First-principles data

LAK on r²SCAN geometries gives an O atom (neighbours Zn at 1.89 Å (which has 5 O), Zn at 1.95 Å (3 O), In at 2.05 Å (6 O); 2.84 Å from the defect) at an O vacancy holding two H (charge 0; as two H on metals; the missing O was bonded to 3 In and 1 Zn; nearest metals In at 2.1 Å, In at 2.3 Å, Zn at 2.3 Å, In at 2.4 Å and Zn at 2.9 Å) in amorphous InGaZnO4 (remark: such values missed their lab check; a learned potential made the glass; includes a lasting rearrangement of the glass) a nuclear quadrupole coupling constant C_Q of ¹⁷O of 4.18 MHz and an asymmetry η_Q of the quadrupole coupling tensor of 0.59.